Simulation summary

Formula  Symmetry  System  Functional  Calculated band gap Eg [eV]
InCuPt₂  P4/mmm, no. 123  -  HSE06  0.0
Rb₄HCl₂Br  P2/m, no. 10  ε_[100] = +1%, uniaxial  evGW@r2SCAN  6.9
LuYLi₆P₄  C2/m, no. 12  keeping the Li₆YLuAs₄ lattice  HSE06  1.0
TaMg₂N₃  Cmc2₁, no. 36  -  DD-r2SCANH  4.8
In₂CuAgTe₄  I-42m, no. 121  -  HSE06  0.7
Ag₄Nb  I4/m, no. 87  -  LAK  0.0
Cu6In2N  Fm-3m  -  HSE06  0.0
BaCa2Sb2  P-3m1  -  revM11  5.9
TiSi3C4  P3m1  +2.4% uniaxial strain along [0001]  PBEsol  0.8
Ga2SnTe  I-42d  -  GAM  0.0
BaAuSn  P63/mmc  +0.75% biaxial strain in the (11-20) plane  r2SCAN+SOC  0.0
IrPdTi₂La  I4mm, no. 107  -  HSE06  0.0
orthorhombic lanthanum yttriate  -  under 3 GPa pressure  rev-vdW-DF2  4.4
Li₂KF₃  I4/mmm, no. 139  -  PBEsol  6.9
AlPtO₂  R-3m, no. 166  -  r2SCAN  0.0
AgMgCl₃  R-3, no. 148  +1.5% equibiaxial strain in (0001)  r2SCAN0  5.6